First-principles data

HSE06+D3(BJ) predicts that 2H-moly disulfide [P63/mmc] has a calculated largest energy gap near the Fermi level of 1.234 eV and a calculated HOMO-LUMO energy gap ΔEHL of 1.234 eV.
rVV10 gives a two-dimensional crystal of monoclinic Ta2Te2Se [C2/m] (2-layer stack) a work function φ of 4.87 eV.
rVV10 gives a two-dimensional crystal of orthorhombic InCrS3 [Cmc21] (2-layer stack) a cleavage energy of 0.44 J/m2.
PET-OMat-S (machine-learned potential) predicts that the (001) surface of cubic plutonium dodecaboride [Fm-3m] (11.1-Å-thick slab) has a surface energy γ of 3.35 J/m2.